Calculated properties

## Fe₈Si (space group I4/mmm, no. 139)
PBEsol results
remark: doubtful; without LO-TO splitting
top optical phonon: 321 cm⁻¹